NaBa3AgTe3 in Pm-3m was studied in DFT-r2SCAN, where its crystallographic density Dx equals 4.64 g/cc, its energy above the lowest-energy combination of other phases equals 263 meV per atom and its crystal binding energy relative to isolated atoms equals 3.45 eV per atom.